Simulation summary

Task: estimate the PBEsol result for the (100) surface plane of tetragonal LaIrGe₂Si (I4mm) (4.4 Å slab).
Answer: density of electronic states g(E) within roughly 0.2 eV on either side of the Fermi level 0.675 states/eV per atom

Task: estimate the SCAN+rVV10 result for the (001) surface plane of orthorhombic NaHF₂ (Pnnm) (8.6 Å slab).
Answer: IP 8.43 eV

Task: estimate the r2SCAN result for triclinic HfNbTi₂C₄ (P1̄).
Answer: a 3.151 Å, unit-cell parameter b 5.434 Å, c-axis lattice parameter 5.459 Å, crystal density 7.830 g/cm³, average nearest-neighbour interatomic distance 2.199 Å and average bond length from Ti to its 6 closest atoms 2.200 Å

Task: estimate the r2SCAN result for Sb substituting for Se (site 4 of 8) in Cd7HgSe8 (P3m1) (1 in 24).
Answer: a 4.344 Å, c-axis lattice parameter 28.54 Å, average distance from the impurity site to the 4 nearest atoms 2.730 Å and relative change in volume per atom 0.683 %

Task: estimate the PBEsol result for niobium-site zirconium (site 3 of 4) in monoclinic Nb₄IrPd₃Si₄ (Pm) (on 1 of 8 sublattice sites).
Answer: substitutional energy -0.87 eV

Q: What does WC give for cubic Ti₅Cu₃ (Im3̄m) (remark: doubtful: the average over energy may be far from the value at the Fermi level itself, and can even change the other way)?
A: The density of electronic states g(E) within roughly 0.4 eV on either side of the Fermi level is 1.545 states/eV per atom.

Task: estimate the OFR2 result for Pt substituting for Au (8-fold site) in Mg4Au3Bi (R-3m) (8.33% Pt).
Answer: density of electronic states g(E) within roughly 0.4 eV on either side of the Fermi level 0.285 states/eV per atom

Q: What does r2SCAN+SOC give for a neutral arsenic-on-phosphorus antisite in orthorhombic In₂BPAs₂ (Imm2) (30 atoms/cell)?
A: The density of electronic states g(E) within roughly 0.4 eV on either side of the Fermi level is 0.063 states/eV per atom.

Q: What does PET-OMAD-S (machine-learned potential) give for Cs2CaCl2IBr (Cmcm)?
A: The bulk modulus B0 is 16 GPa.

Q: What does PBEsol give for Fe3Co2Pt3Ni4 (Pm)?
A: The a is 5.160 Å, the unit-cell parameter b is 3.602 Å and the c-axis lattice parameter is 8.134 Å.

Task: estimate the PBEsol result for cubic Fr₃IrF₆ (Fm3̄m).
Answer: calculated largest gap near EF 1.943 eV and calculated HOMO-LUMO gap 1.943 eV

Task: estimate the rev-vdW-DF2 result for tetragonal Pt₅CdSi (P4/mmm).
Answer: calculated band gap 0.00 eV

Task: estimate the rVV10 result for sulfur-site phosphorus (site 4 of 4) in trigonal W₃MoS₄Se₂Te₂ (P3m1) (on 1 of 16 sublattice sites).
Answer: substitutional energy 1.31 eV

Task: estimate the HSE06 result for the (110) surface plane of tetragonal FeCo₂Ni₂ (I4mm) (7.0 Å slab).
Answer: total magnetic moment per atom 1.72 Bohr magnetons per atom

Task: estimate the HSE12s result for TiAl3-type Pd₃In.
Answer: density of electronic states g(E) within roughly 0.4 eV on either side of the Fermi level 0.276 states/eV per atom

Task: estimate the PET-MAD-S 1.6 (machine-learned potential) result for the (001) surface plane of monoclinic Mg₂Y₆C (C2/m) (11.4 Å slab) (remark: doubtful).
Answer: surface energy per unit area 0.95 J/m2